First-principles data

LiSb3O4Br2 (Amm2), -1% biaxial strain in the (100) plane
functional: r2SCAN+D4+SOC
mean electron mass: 0.54 electron masses

Na2CdBr4 (Cmmm), -0.75% uniaxial strain along [001]
functional: DFT-PBEsol
mean electron mass: 0.35 electron masses